Simulation summary

| Formula | Space group | System | Method | Remark | κ_lat along the b axis at 300 K from the phonon Boltzmann equation with a machine-learned potential [W/mK] | κ_ph ∥ c (300 K, BTE, ML potential) [W/mK] |
|---|---|---|---|---|---|---|
| Y₃In | P6₃/mmc, no. 194 | temperature: 300 | Boltzmann equation in PET-OMat, on a structure that the potential relaxed and DFT didn't | without scattering by electrons or spins; metallic, and in good metals electrons carry most of the heat; the lattice part leaves out scattering by electrons, so may be too high | 1.12 | 1.53 |